DFT results

compound & system & theory & unit-cell edge length a [Å] & average bond length at the dopant site (8 nearest neighbors) [Å] & ΔV_atom/V_atom [%] \\
\hline
CsCl-type AlNi & iridium replacing nickel, 1 out of 16 & r2SCAN meta-GGA & 2.874 & 2.539 & 1.160 \\